Computed values

WMoVSe$_6$, two-dimensional (2D) nanosheet | DFT-PBEsol | vacuum work function: 5.24 eV
trigonal Hf$_3$S$_4$Se$_2$ (space group P31m, No. 157), two-dimensional (2D) nanosheet, 3L | HSEsol (remark: doubtful) | electron affinity (EA): 4.95 eV
monoclinic Ag$_2$Cu$_7$ (space group C2/m, No. 12), neutral $\mathrm{V_{Cu}}$ (next to 3 Ag and 9 Cu), 27-atom host supercell, Ag-rich regime | DFT-r2SCAN | formation energy: 1.10 eV
hexagonal AgIn (space group P6/mmm, No. 191) | r²SCAN+SOC (remark: doubtful: it includes the strain energy of another functional's geometry) | E$_f$: -0.02 eV/atom
(10$\bar{1}$0) hexagonal CuIn surface (space group P6/mmm, No. 191), slab thickness = 15.3 Å | WC (remark: doubtful: it includes the strain energy of another functional's geometry) | surface energy: 1.17 J/m2
(11$\bar{2}$0) trigonal SrZn$_2$F$_6$ surface (space group P$\bar{3}$1m, No. 162), slab thickness = 8.0 Å | DFT-PBEsol | ionisation energy: 7.75 eV
tetragonal LaCoSi$_3$ (space group I4mm, No. 107), $\mathrm{Sr_{La}}$, site fraction 1/5 | PET-MAD-S 1.6 (machine-learned potential) | energy of substitution: 1.32 eV
orthorhombic AlPt$_{13}$Pd$_2$ (space group Amm2, No. 38), middle dopant–dopant configuration | DFT-r2SCAN | electronic density of states near the Fermi level (within about 0.4 eV): 1.231 states/eV per atom
ThSi2-type YSi2 (space group I41/amd) | DFT-PBEsol | electronic density of states near the Fermi level (within about 0.4 eV): 0.431 states/eV per atom
monoclinic BaSbO$_3$ (space group C2/m, No. 12) | DFT (LDA) | E$_f$: -2.45 eV/atom
La2W3O12 (space group C2/c) | DD-r²SCANH | calculated largest E$_g$ near the Fermi energy: 6.614 eV | calculated energy gap between occupied and unoccupied states: 6.614 eV
(11$\bar{2}$0) rhombohedral WSiC$_2$ surface (space group R3m, No. 160), slab thickness = 6.2 Å | DFT-r2SCAN | nearest-neighbor distance averaged over all atoms: 1.874 Å | geometric slab thickness excluding atomic radii: 4.876 Å | shortest interatomic distance: 1.792 Å
ScCoNiGa (space group F-43m), neutral Co-on-Sc antisite, 32-atom cell | DFT-r2SCAN | mean radial displacement of the defect's first coordination shell (positive outward): -0.151 Å | largest atomic shift in the host crystal: 0.182 Å
tetragonal Pt$_9$Cu$_2$In (space group P4/mmm, No. 123), neutral $\mathrm{V_{Pt}}$ (site 3 of 4), 24-atom simulation cell | DFT-r2SCAN | electronic density of states near the Fermi level (within about 0.4 eV): 0.814 states/eV per atom
orthorhombic LaYRu$_2$Zn (space group Imm2, No. 44), neutral $\mathrm{V_{Y}}$, 30-atom simulation cell | DFT-r2SCAN | mean radial displacement of the defect's first coordination shell (positive outward): -0.056 Å | largest atomic shift in the host crystal: 1.336 Å
SbTeCl, neutral Sb vacancy in a sheet, 36-atom cell | DFT-r2SCAN | total magnetic moment per cell: 1 μB | largest on-site spin moment: 0.197 μB
monoclinic Mo$_2$S$_3$Te (space group C2/m, No. 12), two-dimensional (2D) nanosheet, 1 ML | r²SCAN+D3(BJ)-ATM | CBM effective mass: 0.56 m_0
orthorhombic Y$_2$PdGe (space group Amm2, No. 38) | rMS-RPBEl (remark: doubtful: it includes the strain energy of another functional's geometry) | E$_f$: -0.94 eV/atom
(100) tetragonal Mo$_2$RuNi surface (space group I4/mmm, No. 139), slab thickness = 5.7 Å | DFT-HSE06 (remark: doubtful: it includes the strain energy of another functional's geometry) | surface energy: 3.21 J/m2
(110) cubic TaNbMoCr surface (space group F$\bar{4}$3m, No. 216), slab thickness = 6.6 Å | DFT-HSE06 | electronic density of states near the Fermi level (within about 0.2 eV): 0.626 states/eV per atom | spin polarisation in the vicinity of the Fermi level: -11.46 % | largest on-site spin moment: 3.771 μB
YScTe3 (space group P21/m), (010) surface, 4.2 Å film | HISS+SOC | ionisation energy: 6.22 eV
tetragonal HfNi$_2$Si$_2$ (space group I4/mmm, No. 139), $\mathrm{Pt_{Ni}}$, site fraction 1/10 | DFT-r2SCAN | energy of substitution: -0.05 eV
tetragonal BaCo$_2$P$_4$ (space group I4/mmm, No. 139), $\mathrm{Cu_{Co}}$, site fraction 1/8 | WC | electronic density of states near the Fermi level (within about 0.4 eV): 0.566 states/eV per atom
ScAgAs2 (space group P4/nmm), (101) surface, 10.7 Å film | DFT (LDA) | electronic density of states near the Fermi level (within about 0.2 eV): 0.347 states/eV per atom
(001) orthorhombic Y$_6$Rh$_5$Ga surface (space group Immm, No. 71), slab thickness = 7.2 Å | N12 | vacuum work function: 3.23 eV
InAl$_2$NAs$_2$, slab model of the (11$\bar{2}$0) surface, thickness ≈ 8 Å, indices referred to the ordered cell, Sb substituted for the outermost As | TASK | electron affinity (EA): 3.52 eV
rhombohedral La$_3$SO$_3$ (space group R$\bar{3}$, No. 148), neutral $\mathrm{Cu_{i}}$, pure-element reservoirs, 28-atom supercell | OFR2 (remark: doubtful: it includes the strain energy of another functional's geometry) | formation energy: 0.58 eV
(001) orthorhombic Ti$_6$CO$_2$ surface (space group Pnnm, No. 58), slab thickness = 17.8 Å | DFT-HSE06 | vacuum work function: 3.03 eV
monoclinic Pd$_7$Cu$_2$ (space group C2/m, No. 12) | DFT-PBEsol | compression modulus: 196 GPa
(010) monoclinic Cs$_2$BaI$_4$ surface (space group C2/m, No. 12), slab thickness = 12.7 Å | SG4 | calculated smallest direct gap: 3.214 eV
hexagonal Y$_2$IrGa$_3$ (space group P6$_3$/mmc, No. 194), $\mathrm{Ge_{Ga}}$, site fraction 1/18 | DFT-r2SCAN | length of lattice vector a: 5.479 Å | c-axis length: 8.578 Å | avg. dopant–NN distance (12 neighbors): 2.950 Å | change in cell volume per atom: 0.053 %
hexagonal HfRh$_3$Ge$_2$ (space group P6$_3$/mmc, No. 194) | r²SCAN+D3(BJ) | electronic density of states near the Fermi level (within about 0.4 eV): 0.299 states/eV per atom